Calculated properties

r2SCAN+rVV10 gives a Co atom (bonded to H and 2 C, and to 2 Si and Ti of the surface) of intact adsorbed CoCp2 on TiSi₂(001) (Strukturbericht C54, clean surface) (coverage 0.64 per nm²) (remark: the thin slab distorts; the surface is metastable, as it has a lower form; partly dissociated, with a bond stretched by over 18%) a bond length Co-H of 1.78 Å, a shortest bond length Co-C of 2.00 Å, a longest bond length Co-C of 2.16 Å, a shortest bond length Co-Si (to the surface) of 2.17 Å, a longest bond length Co-Si (to the surface) of 2.18 Å and a bond length Co-Ti (to the surface) of 2.54 Å.